Relaxed structures from a DFT study of these cases:
- interstitial N in Al6Re (Cmcm)
- interstitial N next to a vacancy of Al in Al6Re (Cmcm)
- interstitial N next to a vacancy of Re in Al6Re (Cmcm)

They can include metastable forms and reference structures, such as a clean host or a free molecule. Learned potentials proposed many of the starting structures, and made any amorphous part.

A periodic cell (Al192NRe32), relaxed in r2SCAN:
225
Lattice="0 13.1501 -8.9985 0 13.1501 8.9985 15.1758 0 8.9985" pbc="T T T"
Al 1.339 14.436 -7.013
Re 0.004 10.13 -6.735
Al 1.327 9.847 -4.493
Al 5.127 13.141 -4.487
Al 2.449 13.206 -4.528
Al 1.324 16.39 -4.517
Al 3.782 10.752 -3.616
Al 7.581 14.026 -3.6
Al 3.781 17.31 -3.594
Al 1.369 5.236 -2.3
Al 5.163 8.497 -2.255
Al 1.371 11.787 -2.272
Al 6.213 11.783 -2.254
Al 8.949 11.781 -2.26
Al 1.374 18.356 -2.276
Re 3.796 19.446 -2.252
Al 2.422 8.492 -2.243
Re 0 9.585 -2.242
Re 3.787 12.871 -2.249
Al 2.418 15.071 -2.244
Al 5.159 15.072 -2.248
Re -0.001 16.157 -2.248
Re 7.583 16.159 -2.249
Re 0.003 22.745 -2.235
Al 0.014 7.439 -0.911
Al 3.794 10.725 -0.921
Al 0.008 14.025 -0.892
Al 7.571 14.016 -0.911
Al 3.793 17.313 -0.905
Al 0.005 20.579 -0.929
Al 1.318 3.454 -0.041
Al 2.457 6.515 -0.003
Al 5.122 6.58 -0.006
Al 1.33 9.884 -0.003
Al 6.25 9.86 -0.003
Al 8.912 9.871 -0.003
Al 2.459 13.125 -0.001
Al 5.118 13.147 -0.005
Al 10.02 13.146 -0.001
Al 12.647 13.206 -0.008
Al 6.254 16.434 0
Al 8.916 16.439 0.001
Al 1.331 16.456 -0.006
Al 2.463 19.737 -0.003
Al 5.125 19.73 -0.001
Al 1.332 22.948 0.025
Al 3.81 2.436 0.933
Al 7.585 5.699 0.897
Al 3.783 8.984 0.891
Al 11.37 8.987 0.905
Al 14.939 12.212 0.913
Al 7.569 12.283 0.908
Al 3.789 15.558 0.886
Al 11.365 15.576 0.932
Al -0.001 18.866 0.912
Al 7.589 18.852 0.901
Al 3.813 22.158 0.922
Re 0.003 3.56 2.237
Al 5.166 4.651 2.238
Re 3.793 6.85 2.243
Al 1.371 7.935 2.225
Al 6.214 7.938 2.242
Al 8.956 7.941 2.244
Re 7.58 10.14 2.249
Al 5.159 11.226 2.247
Al 9.985 11.228 2.248
Re 3.791 13.43 2.247
Al 1.369 14.518 2.219
Al 6.214 14.516 2.241
Re 0.001 16.719 2.24
Al 5.167 17.805 2.24
Al 12.754 17.796 2.25
Re 3.803 20.005 2.247
Al 6.225 21.09 2.249
Al 8.965 21.089 2.249
Re 3.851 0.28 2.262
Re 7.596 3.574 2.253
Al 2.418 4.654 2.284
Re 11.379 6.854 2.254
Re 0 10.138 2.251
Al 2.422 11.226 2.255
Al 12.71 11.209 2.28
Re 11.333 13.427 2.263
Al 8.946 14.518 2.262
Re 7.585 16.719 2.251
Al 2.425 17.807 2.253
Al 10.009 17.806 2.257
Al 1.374 21.082 2.255
Al 2.436 24.377 2.309
Al 5.186 24.377 2.263
Al 13.763 14.525 2.37
Al 3.786 2.42 3.594
Al 0.011 5.677 3.623
Al 7.589 5.715 3.586
Al 3.795 8.979 3.583
Al 11.381 8.987 3.603
Al 0.023 12.27 3.603
Al 7.575 12.274 3.599
Al 15.154 12.305 3.582
Al 3.801 15.58 3.573
Al 11.376 15.552 3.619
Al 0.01 18.851 3.599
Al 7.59 18.859 3.591
Al 3.803 22.136 3.602
Al 6.255 3.305 4.501
Al 8.918 3.29 4.501
Al 2.462 6.596 4.497
Al 5.126 6.566 4.494
Al 10.047 6.58 4.503
Al 12.71 6.559 4.5
Al 1.336 9.83 4.485
Al 6.26 9.854 4.497
Al 8.918 9.857 4.5
Al 13.844 9.896 4.511
Al 10.035 13.139 4.51
Al 12.691 13.11 4.508
Al 2.471 13.198 4.486
Al 5.133 13.166 4.494
Al 1.335 16.421 4.481
Al 6.256 16.439 4.498
Al 13.842 16.45 4.502
Al 8.916 16.45 4.503
Al 2.472 19.743 4.494
Al 5.132 19.719 4.496
Al 10.051 19.73 4.503
Al 12.713 19.707 4.502
Al 6.26 23.016 4.502
Al 8.923 22.996 4.5
Al 3.808 10.753 5.35
Al 11.374 4.165 5.403
Al 7.589 7.437 5.411
Al 15.165 7.458 5.398
Al 11.373 10.722 5.422
Al 7.589 14.027 5.394
Al 15.148 14.002 5.429
Al 3.791 17.309 5.392
Al 11.383 17.315 5.403
Al 7.589 20.591 5.408
Al 15.166 20.62 5.387
Al 11.379 23.877 5.419
Al 1.391 11.763 6.571
Al 9.992 1.919 6.749
Al 12.725 1.938 6.712
Al 2.425 8.493 6.735
Al 5.173 8.487 6.737
Al 12.754 8.498 6.745
Re 7.591 9.578 6.748
Al 6.225 11.781 6.731
Al 2.418 15.079 6.722
Al 5.171 15.066 6.733
Al 10.015 15.075 6.748
Al 12.753 15.069 6.747
Re 0.001 16.19 6.722
Re 7.593 16.158 6.749
Al 13.805 18.358 6.75
Re 3.802 19.444 6.741
Al 12.751 21.654 6.736
Re 7.585 22.729 6.749
Re 11.346 26.021 6.737
Al 6.215 5.21 6.752
Al 8.958 5.208 6.757
Al 13.797 5.218 6.76
Re 11.379 6.297 6.753
Al 10.011 8.496 6.755
Al 8.963 11.778 6.757
Al 13.802 11.782 6.774
Re 3.799 12.863 6.751
Re 11.38 12.869 6.754
Al 6.222 18.358 6.753
Al 8.962 18.36 6.752
Re 11.385 19.447 6.754
Al 10.008 21.645 6.759
Al 3.809 10.675 8.031
Al 11.389 4.154 8.097
Al 7.591 7.449 8.101
Al 11.389 10.738 8.109
Al 7.624 14.011 8.08
Al 3.818 17.293 8.074
Al 11.387 17.307 8.094
Al 7.586 20.597 8.098
Al 11.383 23.9 8.107
Al 13.841 3.26 9
Al 10.051 6.573 9.003
Al 12.711 6.598 8.999
Al 13.845 9.844 9.003
Al 6.266 9.872 8.996
Al 8.926 9.862 9
Al 2.668 13.039 9.006
Al 10.06 13.149 9.002
Al 5.211 13.179 8.999
Al 12.716 13.163 9.001
Al 6.267 16.409 9.003
Al 8.926 16.445 9
Al 13.846 16.432 8.997
Al 10.051 19.715 9.003
Al 12.715 19.744 9.001
Al 13.838 22.963 9.01
N 0.954 13.469 9.34
Al 15.151 5.73 9.939
Al 11.382 8.992 9.912
Al 7.619 12.287 9.919
Al 15.167 12.276 9.909
Al 11.384 15.575 9.914
Re 7.598 10.14 11.25
Al 12.757 11.23 11.239
Re 11.387 13.432 11.248
Al 12.754 17.806 11.239
Re 11.386 6.853 11.253
Al 13.803 7.945 11.281
Al 10.019 11.227 11.256
Al 6.237 14.526 11.282
Al 8.967 14.521 11.251
Al 13.804 14.518 11.272
Al 10.013 17.804 11.255
Al 13.8 21.091 11.272
Al 11.391 8.99 12.603
Al 7.593 12.27 12.606
Al 11.388 15.561 12.605
Al 13.844 9.9 13.511
Al 12.71 13.116 13.505
Al 10.047 13.155 13.493
Al 13.842 16.467 13.488
Al 15.155 14.034 14.39
Al 13.799 11.811 15.824
Al 15.027 14.078 17.032

A periodic cell (Al191NRe32), relaxed in r2SCAN:
224
Lattice="0 13.1501 -8.9985 0 13.1501 8.9985 15.1758 0 8.9985" pbc="T T T"
N 1.733 12.991 -7.827
Al 1.336 14.508 -6.661
Al 1.33 9.862 -4.5
Al 2.444 13.076 -4.496
Al 5.125 13.159 -4.513
Al 1.324 16.511 -4.494
Al 0.008 7.437 -3.584
Al 3.803 10.709 -3.572
Al 7.607 14.025 -3.593
Al 3.812 17.326 -3.606
Al 2.422 8.502 -2.251
Al 6.221 11.791 -2.257
Re 3.788 12.873 -2.269
Al 2.419 15.078 -2.277
Al 5.17 15.072 -2.265
Re 3.794 19.447 -2.25
Al 1.386 5.198 -2.242
Al 5.17 8.506 -2.24
Al 1.355 11.783 -2.24
Al 8.97 11.785 -2.239
Re 7.597 16.158 -2.246
Al 1.37 18.361 -2.234
Al 0.005 7.441 -0.902
Al 3.788 10.755 -0.892
Al 7.604 14.022 -0.905
Al 3.786 17.306 -0.917
Al 1.369 3.188 -0.04
Al 5.131 6.549 -0.006
Al 2.474 6.57 -0.01
Al 8.921 9.845 -0.001
Al 1.325 9.864 -0.001
Al 6.258 9.875 -0.009
Al 10.076 13.14 0.003
Al 2.459 13.175 -0.017
Al 5.129 13.152 -0.017
Al 12.787 13.154 0.027
Al 1.328 16.42 -0.007
Al 6.257 16.441 -0.006
Al 8.925 16.452 -0.002
Al 5.119 19.723 -0.003
Al 2.454 19.767 -0.006
Al 1.301 22.847 0.019
Al 7.598 5.714 0.915
Al 3.795 8.979 0.879
Al 11.388 8.977 0.901
Al 7.594 12.276 0.896
Al 11.395 15.54 0.896
Al 3.795 15.58 0.905
Al 0.007 18.849 0.905
Al 7.584 18.862 0.907
Al 3.806 22.168 0.903
Al 3.854 2.545 0.999
Al 15.131 12.339 0.972
Al 2.284 24.461 2.137
Re 3.771 0.307 2.24
Re 0.006 3.541 2.242
Al 2.408 4.666 2.202
Re 11.375 6.844 2.249
Re 3.793 6.856 2.242
Al 1.364 7.934 2.237
Al 6.214 7.939 2.229
Re 0.001 10.15 2.248
Re 7.582 10.139 2.246
Al 2.418 11.23 2.221
Al 5.163 11.227 2.237
Al 9.999 11.214 2.245
Re 3.796 13.43 2.229
Al 1.366 14.517 2.228
Al 6.216 14.518 2.236
Al 8.95 14.519 2.242
Re 7.583 16.723 2.247
Al 2.421 17.813 2.242
Al 10.009 17.805 2.245
Al 12.76 17.783 2.179
Re 3.791 20.019 2.241
Al 6.214 21.101 2.234
Al 5.108 24.376 2.241
Re 7.587 3.569 2.252
Al 5.177 4.678 2.307
Al 8.958 7.939 2.257
Re 15.152 10.112 2.264
Al 12.732 11.223 2.284
Re 11.338 13.421 2.266
Al 13.781 14.465 2.325
Al 5.162 17.816 2.259
Al 1.354 21.068 2.289
Al 8.959 21.097 2.255
Al 7.588 5.702 3.604
Al 3.778 8.993 3.569
Al 11.37 8.983 3.593
Al 0.001 12.318 3.621
Al 7.574 12.277 3.588
Al 3.775 15.559 3.594
Al 11.376 15.574 3.579
Al 7.582 18.86 3.594
Al 3.779 22.155 3.585
Al 3.777 2.375 3.657
Al 15.064 12.213 3.687
Al 6.265 3.262 4.503
Al 8.93 3.301 4.509
Al 10.055 6.545 4.502
Al 2.455 6.564 4.489
Al 5.122 6.605 4.504
Al 12.711 6.588 4.504
Al 1.331 9.849 4.481
Al 6.255 9.836 4.493
Al 13.829 9.815 4.511
Al 8.913 9.869 4.501
Al 2.455 13.139 4.463
Al 10.026 13.141 4.505
Al 5.124 13.167 4.477
Al 12.671 13.154 4.515
Al 6.254 16.422 4.487
Al 8.913 16.449 4.498
Al 13.834 16.449 4.487
Al 1.303 16.468 4.471
Al 2.461 19.724 4.495
Al 10.049 19.715 4.494
Al 12.71 19.708 4.489
Al 5.128 19.774 4.489
Al 6.252 23.003 4.492
Al 8.921 23.024 4.499
Al 11.412 4.128 5.442
Al 7.594 7.438 5.413
Al 3.809 10.722 5.382
Al 11.376 10.729 5.405
Al 7.582 14.018 5.4
Al 15.166 14.04 5.385
Al 11.375 17.296 5.408
Al 3.81 17.354 5.35
Al 7.595 20.603 5.401
Al 15.171 20.593 5.379
Al 11.402 23.883 5.419
Al 0.011 13.907 5.675
Al 2.416 15.15 6.537
Al 1.402 11.73 6.631
Al 6.222 5.209 6.74
Al 2.419 8.482 6.707
Al 10.008 8.488 6.744
Re 7.588 9.58 6.747
Al 6.213 11.779 6.715
Al 13.797 11.78 6.72
Re 3.789 12.871 6.718
Al 5.164 15.077 6.726
Re 0.013 16.182 6.727
Re 7.58 16.157 6.748
Re 15.172 16.156 6.741
Al 13.794 18.344 6.73
Al 6.218 18.371 6.721
Re 11.377 19.439 6.745
Re 3.803 19.463 6.736
Al 10.012 21.646 6.744
Re 7.593 22.737 6.745
Al 10.049 1.93 6.765
Al 12.835 1.871 6.816
Al 8.973 5.202 6.759
Al 13.818 5.196 6.763
Re 11.391 6.291 6.752
Al 5.16 8.503 6.775
Al 12.751 8.496 6.754
Re 15.173 9.576 6.759
Al 8.952 11.782 6.754
Re 11.371 12.867 6.757
Al 10.001 15.067 6.75
Al 12.748 15.067 6.758
Al 8.955 18.359 6.753
Al 12.75 21.642 6.757
Re 15.173 22.712 6.758
Re 11.404 26.015 6.767
Al 3.792 17.308 8.043
Al 11.421 4.167 8.126
Al 7.583 7.451 8.099
Al 3.758 10.736 8.069
Al 11.379 10.725 8.093
Al 7.57 14.016 8.089
Al 15.163 14.01 8.079
Al 11.372 17.305 8.095
Al 7.579 20.597 8.089
Al 15.144 20.556 8.061
Al 11.384 23.882 8.111
Al 2.561 13.697 8.716
Al 13.913 3.119 8.987
Al 10.051 6.568 8.999
Al 12.714 6.612 8.996
Al 6.249 9.897 8.989
Al 8.913 9.864 9
Al 13.84 9.865 9.003
Al 5.126 13.088 8.991
Al 12.707 13.137 9.002
Al 10.043 13.157 9.007
Al 8.915 16.422 9.001
Al 13.841 16.445 8.993
Al 6.261 16.493 8.99
Al 10.045 19.737 8.994
Al 12.704 19.688 9.001
Al 13.854 23.062 9.012
Al 15.172 5.634 9.834
Al 11.378 9.002 9.921
Al 7.589 12.292 9.92
Al 15.174 12.292 9.92
Al 11.386 15.56 9.901
Re 11.384 6.851 11.245
Re 7.58 10.15 11.246
Al 6.216 14.515 11.24
Al 13.801 14.514 11.243
Re 15.172 16.714 11.24
Al 10.009 17.799 11.237
Al 13.789 21.077 11.235
Al 13.805 7.945 11.252
Al 10.009 11.23 11.257
Al 12.757 11.232 11.257
Re 11.379 13.43 11.255
Al 8.961 14.519 11.269
Al 12.754 17.796 11.266
Al 15.164 5.72 12.533
Al 11.386 8.985 12.608
Al 7.583 12.274 12.606
Al 11.378 15.58 12.584
Al 15.158 18.856 12.586
Al 13.847 9.871 13.502
Al 10.068 13.142 13.512
Al 12.733 13.146 13.513
Al 13.856 16.379 13.506
Al 13.837 11.784 15.797

A periodic cell (Al191NRe32), relaxed in r2SCAN:
224
Lattice="0 13.1501 -8.9985 0 13.1501 8.9985 15.1758 0 8.9985" pbc="T T T"
Al 1.413 14.453 -6.919
Al 0.03 12.303 -5.421
Al 1.343 9.908 -4.531
Al 2.467 13.181 -4.501
Al 5.124 13.206 -4.484
Al 1.33 16.421 -4.517
Al 0.008 7.469 -3.623
Al 3.82 10.74 -3.596
Al 7.597 14.024 -3.593
Al 3.793 17.311 -3.595
Al 1.375 5.211 -2.277
Al 2.426 8.502 -2.276
Al 1.376 11.782 -2.251
Al 6.216 11.781 -2.266
Al 8.958 11.786 -2.254
Al 1.369 18.354 -2.278
Al 5.165 8.5 -2.235
Re 0.004 9.581 -2.246
Re 3.792 12.873 -2.243
Al 2.421 15.075 -2.245
Al 5.167 15.074 -2.239
Re 7.588 16.16 -2.246
Re 3.791 19.453 -2.241
Re 0 22.726 -2.244
Al 0.009 7.424 -0.931
Al 3.788 10.728 -0.911
Al 7.588 14.016 -0.911
Al 3.796 17.3 -0.917
Al 1.332 3.364 -0.015
Al 2.46 6.566 -0.004
Al 5.125 6.56 -0.002
Al 1.332 9.837 -0.004
Al 6.258 9.872 -0.005
Al 8.914 9.86 0
Al 5.125 13.148 -0.008
Al 2.462 13.159 -0.009
Al 10.05 13.15 0.001
Al 12.7 13.161 -0.003
Al 8.923 16.435 0
Al 1.328 16.468 -0.005
Al 6.26 16.452 0.003
Al 2.46 19.664 0.019
Al 5.127 19.706 0.005
Al 1.125 22.897 0.018
N 2.824 23.382 0.361
Al 3.748 2.343 0.85
Al 7.59 5.704 0.904
Al 3.802 8.982 0.896
Al 11.354 9.005 0.927
Al 7.588 12.29 0.913
Al 15.109 12.293 0.931
Al 3.793 15.588 0.922
Al 11.384 15.564 0.906
Al 7.593 18.854 0.903
Al 4.008 22.11 0.925
Al 2.427 24.417 1.937
Re 0.001 3.555 2.236
Al 5.161 4.647 2.241
Re 3.796 6.853 2.245
Al 1.371 7.934 2.25
Al 6.214 7.944 2.235
Re 7.587 10.144 2.243
Al 2.428 11.226 2.201
Re 3.795 13.429 2.223
Al 1.37 14.522 2.241
Al 6.217 14.52 2.245
Al 12.76 17.797 2.228
Al 8.98 21.096 2.246
Re 3.822 0.293 2.32
Re 7.592 3.572 2.252
Al 2.423 4.652 2.258
Re 11.375 6.853 2.252
Al 8.954 7.94 2.257
Re 0.005 10.143 2.251
Re 15.12 10.144 2.268
Al 5.168 11.224 2.258
Al 10.005 11.231 2.256
Al 12.737 11.242 2.275
Re 11.366 13.437 2.255
Al 8.958 14.518 2.257
Al 13.814 14.506 2.283
Re 7.593 16.72 2.251
Al 2.426 17.791 2.268
Al 5.167 17.807 2.262
Al 10.015 17.804 2.251
Re 3.786 20.002 2.255
Al 1.358 21.095 2.309
Al 6.252 21.077 2.277
Al 5.182 24.392 2.391
Al 3.789 2.462 3.547
Al 0.003 5.67 3.605
Al 7.576 5.709 3.593
Al 3.772 8.987 3.584
Al 11.382 8.981 3.614
Al 7.593 12.28 3.596
Al 3.791 15.539 3.622
Al 11.388 15.575 3.587
Al 7.588 18.853 3.599
Al 3.813 22.168 3.586
Al 6.257 3.28 4.497
Al 8.92 3.297 4.503
Al 2.461 6.545 4.482
Al 5.124 6.6 4.506
Al 10.05 6.552 4.5
Al 12.711 6.567 4.504
Al 6.264 9.831 4.5
Al 1.324 9.918 4.491
Al 8.92 9.861 4.492
Al 13.842 9.88 4.516
Al 2.46 13.119 4.454
Al 5.135 13.137 4.464
Al 12.706 13.139 4.501
Al 10.048 13.164 4.502
Al 1.329 16.438 4.492
Al 6.262 16.431 4.495
Al 8.921 16.431 4.502
Al 13.846 16.424 4.49
Al 2.47 19.717 4.5
Al 10.051 19.719 4.497
Al 12.708 19.71 4.494
Al 5.126 19.766 4.504
Al 6.28 22.967 4.506
Al 8.933 23.017 4.504
Al 15.163 20.628 5.336
Al 11.391 4.138 5.419
Al 7.587 7.434 5.417
Al 3.822 10.719 5.391
Al 11.375 10.732 5.407
Al 0.004 13.993 5.413
Al 7.581 14.018 5.409
Al 15.155 13.995 5.434
Al 3.801 17.329 5.383
Al 11.375 17.296 5.412
Al 7.6 20.587 5.417
Al 11.391 23.886 5.402
Al 2.403 8.473 6.572
Re 3.83 12.894 6.626
Al 10.021 1.924 6.75
Al 6.218 5.215 6.74
Al 10.019 8.487 6.745
Al 12.757 8.494 6.735
Re 7.624 9.578 6.734
Al 6.235 11.797 6.743
Al 8.965 11.788 6.742
Al 2.449 15.059 6.704
Al 5.16 15.083 6.75
Re 15.173 16.155 6.741
Al 13.796 18.347 6.728
Al 6.216 18.363 6.738
Re 3.796 19.449 6.75
Re 11.378 19.44 6.744
Al 12.75 21.642 6.725
Re 11.38 26.016 6.749
Al 12.787 1.894 6.774
Al 8.966 5.203 6.757
Al 13.813 5.191 6.753
Re 11.39 6.285 6.75
Al 5.162 8.53 6.82
Al 1.422 11.81 6.775
Al 13.805 11.78 6.774
Re 11.38 12.868 6.753
Al 9.997 15.062 6.764
Al 12.745 15.074 6.753
Re 0.026 16.14 6.752
Re 7.582 16.158 6.751
Al 8.958 18.356 6.755
Al 10.011 21.644 6.752
Re 7.594 22.731 6.75
Al 3.89 10.846 8.033
Al 15.161 20.531 8.021
Al 11.401 4.154 8.103
Al 7.589 7.459 8.102
Al 11.393 10.727 8.091
Al 0.183 13.975 8.082
Al 7.521 14.013 8.1
Al 15.171 14.038 8.112
Al 3.803 17.301 8.084
Al 11.374 17.313 8.101
Al 7.58 20.6 8.101
Al 11.353 23.873 8.082
Al 13.86 3.221 8.998
Al 10.059 6.572 8.997
Al 12.72 6.596 8.994
Al 13.848 9.838 9
Al 6.307 9.889 8.983
Al 8.938 9.875 8.994
Al 10.03 13.147 9.001
Al 12.701 13.147 8.999
Al 4.926 13.161 8.989
Al 8.91 16.424 9
Al 6.247 16.457 9.002
Al 13.842 16.455 8.991
Al 10.047 19.735 8.996
Al 12.706 19.726 8.996
Al 13.762 23.039 8.999
Al 15.168 5.713 9.915
Al 11.389 8.998 9.91
Al 7.526 12.295 9.918
Al 15.172 12.258 9.869
Al 11.376 15.563 9.896
Al 15.159 18.882 9.93
Re 11.389 6.854 11.247
Al 10.006 11.242 11.248
Al 12.748 11.224 11.237
Re 11.382 13.434 11.249
Al 6.204 14.525 11.212
Al 13.799 14.521 11.224
Re 15.165 16.72 11.242
Al 10.006 17.805 11.237
Al 12.746 17.801 11.247
Al 13.807 7.944 11.266
Re 7.623 10.146 11.254
Al 8.949 14.51 11.255
Al 13.784 21.093 11.27
Al 15.158 12.312 12.546
Al 11.392 8.99 12.598
Al 7.578 12.279 12.604
Al 11.375 15.578 12.579
Al 15.171 18.84 12.61
Al 13.842 9.895 13.498
Al 10.056 13.155 13.501
Al 12.713 13.152 13.498
Al 13.848 16.416 13.501
Al 13.819 11.79 15.747

A periodic cell (Al191NRe32), relaxed in r2SCAN:
224
Lattice="0 13.1501 -8.9985 0 13.1501 8.9985 15.1758 0 8.9985" pbc="T T T"
Al 0.003 12.233 -8.18
Al 1.364 14.531 -6.809
Re 0.048 10.187 -6.696
Al 2.442 13.244 -4.608
Al 5.113 13.136 -4.517
Al 1.328 16.459 -4.503
Al 1.488 10.172 -4.321
Al 0.02 7.481 -3.641
N 2.359 11.701 -3.597
Al 7.578 14.021 -3.608
Al 3.8 17.279 -3.561
Al 0.007 20.614 -3.602
Al 1.377 5.198 -2.254
Al 2.412 8.467 -2.306
Al 5.154 8.494 -2.279
Al 6.131 11.73 -2.325
Al 8.931 11.791 -2.253
Re 3.732 12.826 -2.304
Al 2.414 15.06 -2.29
Re 7.578 16.15 -2.251
Al 5.151 15.016 -2.232
Al 1.372 18.368 -2.225
Re 3.794 19.437 -2.248
Re 0.001 22.737 -2.234
Al 1.283 11.735 -2.063
Al 3.807 10.589 -1.096
Al 0.002 14.021 -0.917
Al 7.561 13.999 -0.923
Al 3.783 17.32 -0.88
Al 1.333 3.301 -0.013
Al 2.467 6.586 -0.005
Al 5.122 6.576 -0.006
Al 1.338 9.773 0.009
Al 6.246 9.883 -0.018
Al 8.914 9.854 -0.002
Al 5.103 13.056 -0.043
Al 12.703 13.124 -0.001
Al 2.483 13.156 -0.024
Al 10.039 13.151 -0.008
Al 1.33 16.413 -0.004
Al 6.253 16.442 -0.009
Al 8.911 16.42 -0.005
Al 5.118 19.742 0.006
Al 2.465 19.79 0.012
Al 1.341 22.955 0.023
Al 3.806 2.43 0.889
Al 0.008 5.724 0.934
Al 7.593 5.706 0.9
Al 3.801 9.016 0.916
Al 11.396 8.997 0.916
Al 7.577 12.275 0.902
Al 3.807 15.556 0.897
Al 11.375 15.56 0.886
Al 0.021 18.88 0.926
Al 7.58 18.853 0.901
Al 3.816 22.184 1.017
Al 2.436 24.409 2.147
Re 3.802 0.298 2.222
Re 0 3.573 2.249
Re 7.592 3.57 2.248
Al 2.426 4.659 2.225
Al 5.173 4.663 2.237
Al 6.216 7.941 2.24
Re 7.589 10.139 2.247
Al 5.166 11.221 2.248
Al 10.008 11.227 2.249
Re 3.792 13.415 2.229
Re 11.371 13.433 2.245
Al 1.37 14.51 2.231
Al 6.21 14.503 2.221
Al 13.783 14.546 2.184
Re 0.006 16.722 2.246
Re 7.582 16.713 2.244
Al 2.43 17.801 2.224
Al 5.163 17.802 2.25
Al 10.004 17.805 2.234
Al 8.951 21.087 2.247
Re 3.796 6.853 2.255
Re 11.393 6.863 2.256
Al 1.375 7.933 2.29
Al 8.967 7.945 2.256
Re 0.009 10.143 2.259
Al 2.424 11.221 2.255
Al 12.757 11.224 2.256
Al 8.954 14.515 2.252
Al 12.75 17.805 2.259
Re 3.797 20.001 2.257
Al 6.199 21.098 2.267
Al 5.147 24.37 2.269
Al 1.424 21.146 2.357
Al 15.082 12.403 3.472
Al 3.807 2.44 3.566
Al 7.589 5.709 3.59
Al 3.797 8.986 3.6
Al 11.413 8.995 3.608
Al 7.579 12.275 3.59
Al 3.789 15.554 3.578
Al 11.366 15.581 3.576
Al 7.586 18.857 3.582
Al 3.803 22.147 3.807
Al 6.255 3.283 4.501
Al 8.916 3.283 4.499
Al 2.467 6.555 4.504
Al 5.126 6.565 4.499
Al 10.051 6.581 4.501
Al 12.716 6.561 4.5
Al 1.333 9.876 4.51
Al 6.262 9.861 4.499
Al 8.926 9.861 4.497
Al 13.933 9.889 4.525
Al 2.462 13.145 4.492
Al 10.044 13.135 4.497
Al 5.125 13.153 4.49
Al 12.692 13.216 4.505
Al 1.335 16.428 4.489
Al 6.258 16.408 4.489
Al 13.836 16.423 4.498
Al 8.918 16.451 4.497
Al 2.483 19.677 4.495
Al 5.132 19.732 4.494
Al 10.05 19.709 4.496
Al 12.71 19.74 4.504
Al 6.23 22.989 4.509
Al 8.903 23.013 4.497
Al 11.378 4.154 5.402
Al 7.587 7.439 5.41
Al 3.799 10.725 5.413
Al 11.397 10.732 5.404
Al 0 14.012 5.418
Al 7.589 14.016 5.399
Al 15.17 14.057 5.389
Al 3.805 17.288 5.397
Al 11.382 17.307 5.408
Al 7.605 20.577 5.413
Al 11.371 23.879 5.409
Al 10.002 1.913 6.749
Al 8.953 5.201 6.748
Al 13.804 5.208 6.719
Re 11.374 6.289 6.748
Al 2.427 8.492 6.737
Al 5.168 8.49 6.748
Al 12.743 8.484 6.744
Re 7.59 9.58 6.75
Al 6.215 11.778 6.742
Al 8.961 11.778 6.75
Re 3.795 12.863 6.743
Re 11.381 12.869 6.749
Al 2.423 15.068 6.733
Al 5.169 15.061 6.746
Al 10.01 15.071 6.743
Re 7.592 16.153 6.746
Al 6.221 18.351 6.743
Al 13.802 18.366 6.736
Re 3.804 19.421 6.739
Al 10.009 21.642 6.744
Re 7.592 22.723 6.74
Re 11.382 26.016 6.747
Al 12.75 1.919 6.75
Al 6.214 5.207 6.761
Al 10.01 8.496 6.751
Re 15.136 9.541 6.796
Al 1.373 11.786 6.771
Al 13.779 11.769 6.751
Al 12.752 15.08 6.766
Re 15.168 16.176 6.756
Al 8.961 18.358 6.756
Re 11.384 19.448 6.752
Al 12.753 21.652 6.755
Al 11.373 4.155 8.088
Al 7.587 7.446 8.098
Al 15.174 7.383 8.055
Al 3.785 10.717 8.106
Al 11.379 10.728 8.096
Al 7.593 14.014 8.086
Al 3.793 17.307 8.083
Al 11.383 17.313 8.097
Al 7.573 20.601 8.096
Al 15.168 20.581 8.082
Al 11.375 23.878 8.093
Al 13.842 3.32 8.987
Al 10.049 6.575 8.998
Al 12.713 6.563 8.998
Al 13.841 9.848 9.023
Al 6.254 9.868 9.004
Al 8.915 9.866 9.005
Al 5.135 13.139 8.987
Al 10.049 13.144 8.999
Al 12.71 13.144 9.001
Al 2.473 13.182 8.973
Al 6.264 16.441 8.994
Al 8.923 16.436 8.998
Al 13.848 16.462 9.002
Al 10.056 19.735 9.003
Al 12.722 19.726 9.01
Al 13.855 23.005 9.029
Al 11.376 8.994 9.909
Al 7.584 12.28 9.902
Al 15.168 12.284 9.915
Al 11.386 15.568 9.901
Re 11.381 6.855 11.249
Al 12.752 11.227 11.246
Re 11.381 13.434 11.248
Al 8.962 14.518 11.241
Al 10.013 17.811 11.248
Al 12.757 17.808 11.248
Al 13.804 7.944 11.262
Re 7.585 10.144 11.252
Al 10.007 11.229 11.251
Al 6.223 14.517 11.254
Al 13.803 14.524 11.254
Al 13.846 21.108 11.271
Al 15.168 5.697 12.616
Al 11.374 8.992 12.597
Al 7.594 12.283 12.583
Al 15.171 12.289 12.591
Al 11.384 15.57 12.589
Al 15.174 18.849 12.601
Al 13.843 9.862 13.504
Al 12.712 13.146 13.497
Al 10.051 13.153 13.499
Al 13.844 16.434 13.493
Re 15.173 16.159 15.738
Al 13.802 11.783 15.765
Al 15.166 14.055 17.11
